crystal; symmetry; system; theory; remark; result
4H-silicon carbide; P6_3mc; Au at the Si position (AuSi), 4H polytype, hexagonal silicon site, q = -1, 2 unpaired spins, without phonon-carrier scattering, defect density 1e20 cm⁻³; r2SCAN + T-matrix and Boltzmann transport; "this method missed its lab check on dopants that give free carriers; the defect's scattering is probably a little low; leaves out scattering by the defect's spin or reorientation; the force constants are rough; sensitive to a small gap between the defect's levels"; "300 K lattice thermal conductivity k⊥c 87.2 W/m·K; κL ∥ c at 300 K 88.1 W/m·K"
bromellite (beryllium oxide); -; P at the O position (PO), neutral spin-1/2 center, direction-averaged; HSE06 (partly with r2SCAN force constants) + T-matrix and Boltzmann transport; "the same calculation in r2SCAN missed its lab check; leaves out scattering by the defect's spin or reorientation; the change in the bonds probably reaches beyond the atoms calculated; from a small supercell, whose images affect the defect strongly"; "lattice heat conductivity for 1 × 10¹⁷ defects per cubic centimetre at 300 K 382 W/m·K; 300 K lattice thermal conductivity at a defect density of 1E18 cm-3 374 W/m·K; κL at 300 K with 1 × 10¹⁹ defects/cm³ 315 W/m·K; phonon thermal conductivity at 300 K and a defect density of 1 × 10²⁰ cm⁻³ 149 W/m·K; κph (T = 300 K, n_def = 1 × 10²¹ cm⁻³) 42.2 W/m·K"
diamond (carbon); -; substitutional Ni atom (NiC), q = -1, 3 unpaired spins, without phonon-carrier scattering; r2SCAN + T-matrix and Boltzmann transport; "this method missed its lab check on dopants that give free carriers; leaves out scattering by the defect's spin or reorientation; rough, as it's largely extrapolated to long waves"; κph (T = 300 K, n_def = 1 × 10²¹ cm⁻³) 186 W/m·K
m-zirconium dioxide; -; V_Zr, 1 × 10²⁰ defects per cm³ in the -4 charge state, phonon-carrier scattering not included, axes chosen so that a < b < c; PBEsol (partly with r2SCAN force constants) + T-matrix and Boltzmann transport; "the same calculation in r2SCAN missed its lab check on dopants that give free carriers; the defect's scattering is probably a little low; the change in the bonds probably reaches beyond the atoms calculated; the host's anharmonic force constants fit less well than usual; a lower structure may have been missed; this charge state may not be the stable one"; "lattice thermal conductivity κ_lat in the [100] direction at 300 K 6.81 W/m·K; κL along b at 300 K 8.07 W/m·K; lattice contribution to the thermal conductivity normal to both the a and b axes at 300 K 6.15 W/m·K"
zinc-blende gallium arsenide; F-43m; vanadium at the Ga position, charge q = 0, 2S = 2, n_def = 1×10²⁰ cm⁻³; HSE06 (partly with r2SCAN force constants) + T-matrix and Boltzmann transport; "the same calculation in r2SCAN missed its lab check; leaves out scattering by the defect's spin or reorientation; from a small supercell, whose images affect the defect strongly"; "lattice thermal conductivity at 300 K with defect scattering from the mass difference only 44.5 W/m·K; κL (300 K, defect IFC perturbation only) 36.2 W/m·K"
diamond cubic Si; Fd-3m; O on Si's site, neutral, O relaxed off the site, like an interstitial beside a vacancy, 1e20 defects/cm³; PBEsol (partly with r2SCAN force constants) + T-matrix and Boltzmann transport; "the same calculation in r2SCAN missed its lab check; from a small supercell, whose images affect the defect strongly"; "kL (T = 300 K, boundary scattering length 20 nm) 10.1 W/m·K; kL (T = 300 K, boundary scattering length 100 nm) 16.2 W/m·K; kL (T = 300 K, boundary scattering length 1000 nm) 21.9 W/m·K"
wurtzite AlN; P63mc; Zr on Al's site, charge +1, no free-carrier scattering, 1e20 defects/cm³, averaged over directions; PBEsol (partly with r2SCAN force constants) + T-matrix and Boltzmann transport; "the same calculation in r2SCAN missed its lab check on dopants that give free carriers; the defect's scattering is probably a little low"; "kL (T = 300 K, boundary scattering length 20 nm) 28.1 W/m·K; kL (T = 300 K, boundary scattering length 100 nm) 56.7 W/m·K; kL (T = 300 K, boundary scattering length 1000 nm) 87.1 W/m·K"
zinc-blende BP; F-43m; Y on B's site, neutral, Y relaxed off the site, 1e20 defects/cm³; r2SCAN + T-matrix and Boltzmann transport; "this method missed its lab check; may not be converged in the phonon mesh"; "lattice thermal conductivity at 300 K with defect scattering from the mass difference only 154 W/m·K; κL (300 K, defect IFC perturbation only) 148 W/m·K"
zinc-blende Ge0.5Si0.5; F-43m; Cu at the Ge position (CuGe), modeled as ordered, charge state q = -1, no phonon scattering by electrons or holes; r2SCAN + T-matrix and Boltzmann transport; "this method missed its lab check on dopants that give free carriers; rough, as it's largely extrapolated to long waves; rough, as its electronic state depends on the k-points; the real, disordered material conducts heat much less well; sensitive to a small gap between the defect's levels"; κph (T = 300 K, n_def = 1 × 10²¹ cm⁻³) 8.30 W/m·K
α-aluminum oxide; R-3c; Si at the O position (SiO), Si shifted off its lattice site (interstitial-like, adjacent vacancy), net defect charge +4, no phonon scattering by carriers, direction-averaged; HSE06 (partly with r2SCAN force constants) + T-matrix and Boltzmann transport; "the same calculation in r2SCAN missed its lab check on dopants that give free carriers; the defect's scattering is probably a little low"; "lattice heat conductivity for 1 × 10¹⁷ defects per cubic centimetre at 300 K 37.3 W/m·K; 300 K lattice thermal conductivity at a defect density of 1E18 cm-3 37.0 W/m·K; κL at 300 K with 1 × 10¹⁹ defects/cm³ 34.8 W/m·K; phonon thermal conductivity at 300 K and a defect density of 1 × 10²⁰ cm⁻³ 24.0 W/m·K; κph (T = 300 K, n_def = 1 × 10²¹ cm⁻³) 11.1 W/m·K"
zinc-blende indium phosphide; -; Ga at the In position (GaIn), N_defect = 1E+20 cm-3, zero defect charge; r2SCAN + T-matrix and Boltzmann transport; this method missed its lab check; "kL (T = 300 K, boundary scattering length 20 nm) 4.16 W/m·K; kL (T = 300 K, boundary scattering length 100 nm) 10.1 W/m·K; kL (T = 300 K, boundary scattering length 1000 nm) 23.2 W/m·K"
cubic MgO (magnesium oxide); Fm-3m; Br at the O position (BrO), 1E20 defects/cc, defect charge +1, free-carrier scattering off; HSE06 (partly with r2SCAN force constants) + T-matrix and Boltzmann transport; the same calculation in r2SCAN missed its lab check on dopants that give free carriers; lattice thermal conductivity at 300 K with defect scattering from the mass difference only 45.5 W/m·K
c-boron nitride; -; Sb at the B position (SbB), zero net charge; r2SCAN + T-matrix and Boltzmann transport; "this method missed its lab check; rough, as it's largely extrapolated to long waves"; κph (T = 300 K, n_def = 1 × 10²¹ cm⁻³) 55.2 W/m·K
β-Ga2O3; C2/m; B on Ga's site, tetrahedral Ga site, neutral, B relaxed off the site, averaged over directions; PBEsol (partly with r2SCAN force constants) + T-matrix and Boltzmann transport; the same calculation in r2SCAN missed its lab check; "lattice heat conductivity for 1 × 10¹⁷ defects per cubic centimetre at 300 K 17.0 W/m·K; 300 K lattice thermal conductivity at a defect density of 1E18 cm-3 16.9 W/m·K; κL at 300 K with 1 × 10¹⁹ defects/cm³ 16.6 W/m·K; phonon thermal conductivity at 300 K and a defect density of 1 × 10²⁰ cm⁻³ 14.4 W/m·K; κph (T = 300 K, n_def = 1 × 10²¹ cm⁻³) 8.37 W/m·K"
ZnInGaO4; R3m; Be on In's site, ordered model, charge -1, Be relaxed off the site, no free-carrier scattering, 1e20 defects/cm³, averaged over directions; HSE06 (partly with r2SCAN force constants) + T-matrix and Boltzmann transport; "the same calculation in r2SCAN missed its lab check on dopants that give free carriers; the defect's scattering is probably a little low; the real, disordered material conducts heat much less well"; κL (300 K, defect IFC perturbation only) 20.3 W/m·K
α-gallium nitride; -; Cl at the N position (ClN), charge state +2, free-carrier scattering neglected, directionally averaged; r2SCAN + T-matrix and Boltzmann transport; "this method missed its lab check on dopants that give free carriers; the defect's scattering is probably a little low"; "lattice heat conductivity for 1 × 10¹⁷ defects per cubic centimetre at 300 K 240 W/m·K; 300 K lattice thermal conductivity at a defect density of 1E18 cm-3 236 W/m·K; κL at 300 K with 1 × 10¹⁹ defects/cm³ 207 W/m·K; phonon thermal conductivity at 300 K and a defect density of 1 × 10²⁰ cm⁻³ 120 W/m·K; κph (T = 300 K, n_def = 1 × 10²¹ cm⁻³) 50.1 W/m·K"